the half-Heusler CoZrSb(110) surface (F$\bar{4}$3m, no. 216) (6.5 Å thick film) was studied in DFT (r2SCAN), where its calculated band gap equals 0.00 eV.
V$_{\mathrm{Bi}}$ (q = 0) in hexagonal sodium bismuthide (P6$_3$/mmc, no. 194) (24-site supercell) was studied in DFT (r2SCAN), where its calculated gap between filled and empty levels equals 0.000 eV.
Within DFT-LDA, the In$_2$Cu(010) surface (C2/m, no. 12) (3.5 Å thick film) is found to have a work function of 4.13 eV.
Experimentally, MgSiO3 (enstatite, Pbca) has a Poisson's ratio of 0.22. Experimentally, MgSiO3 (perovskite, Pnma) has a longitudinal speed of sound of 10.94 km/s (298 K) and a transverse speed of sound of 6.49 km/s (298 K, ultrasonic). LiNbO3-type magnesium metasilicate was studied in DFT (PBE), where its elastic constant C13 equals 101.2 GPa, its elastic constant C33 equals 360.1 GPa, its elastic constant C44 equals 125.8 GPa, its Poisson's ratio (Hill average) equals 0.237, its longitudinal speed of sound in a polycrystal equals 10.17 km/s and its transverse speed of sound in a polycrystal equals 5.972 km/s.
The (10$\bar{1}$1) facet of GeSb$_2$Te$_4$ (GST124) (R$\bar{3}$m, no. 166) (3.7 Å thick film) was studied in DFT-LDA (remark: doubtful: the average over energy may be far from the value at the Fermi level itself, and can even change the other way), where its density of states within about 0.2 eV of the Fermi level equals 0.508 states/eV per atom.
Within DFT (r2SCAN), V$_{\mathrm{N}}$ (q = 0) in B1 zirconium nitride (in the nitrogen-rich limit, using a cell of 54 atoms) (remark: doubtful) is found to have a formation energy of 3.86 eV.
Sb$_{\mathrm{Se}}$ (site 1 of 4) in Mo$_4$Se$_4$TeS$_3$ (Cm, no. 8) (1 in every 8 substituted) was studied in hybrid DFT (HSE06) (remark: doubtful), where its net spin moment of the cell equals 0.500 μB and its largest spin moment on one atom equals 0.080 μB.
Within DFT (PBEsol), Pt$_{\mathrm{Ru}}$ in full-Heusler AlRu$_2$Ti (1 in every 16 substituted) (remark: doubtful) is found to have a density of states within about 0.4 eV of the Fermi level of 0.607 states/eV per atom.
Within DFT (PBE), the TlCsP$_2$S$_6$(100) surface (Imm2, no. 44) (14.2 Å thick film) is found to have an ionization energy of 5.48 eV.
Within DFT (PBEsol), a (11-20) film of TaC (tantalum carbide) (roughly 11 angstroms thick) is found to have a density of states within about 0.2 eV of the Fermi level of 0.609 states/eV per atom.
Within DFT (PBEsol), AlAuFeMn (F$\bar{4}$3m, no. 216) is found to have a density of states within about 0.4 eV of the Fermi level of 0.569 states/eV per atom, a spin polarisation near the Fermi level of 19.53 % and a largest spin moment on one atom of 3.079 μB.
Within DFT (r2SCAN), TiHfSr$_2$O$_6$ (I4/m, no. 87) is found to have a volume of 12.8 Å³ per atom.
the Al$_3$Ga$_2$P$_3$As$_2$(100) surface (Imm2, no. 44) (5.9 Å thick film) was studied in DFT-LDA, where its ionization energy equals 5.54 eV.
V$_{\mathrm{Si}}$ (q = 0) (next to 4 Ni) in Ni$_3$CoSi$_8$ (Cmmm, no. 65) (relative to the pure elements, supercell of 24 atoms) was studied in DFT (PBE), where its formation energy equals 1.22 eV.
A neutral In-on-Sb antisite in InAlPSb (Pmm2) (32-atom cell, from the pure elements) was studied in DFT (PBEsol), where its formation energy equals 1.49 eV.
Within DFT-LDA, the Fe$_2$MoB$_4$(001) surface (Immm, no. 71) (6.3 Å thick film) is found to have a magnetic moment of 0.48 μB per atom.